Mo2Co5NiAl4 in I4/mmm / DFT (LDA) (remark: doubtful: it includes the strain energy of another functional's geometry) / energy of mixing from MoNi3Al2 and MoCo3Al2 in the P4/mmm structure 3.110 meV/atom